DFT results

[r²SCAN] monoclinic SnGe3SeSTe2 (Pm, no. 6) (remark: doubtful: it includes the strain energy of another functional's geometry): mixing enthalpy with respect to R3m SnGe3Se2Te2 and R3m SnGe3S2Te2 = 6.251 meV/atom
[PBEsol] monoclinic Sn2Ge6Se3STe4 (Pm, no. 6): mixing enthalpy with respect to R3m SnGe3Se2Te2 and R3m SnGe3S2Te2 = 0.758 meV/atom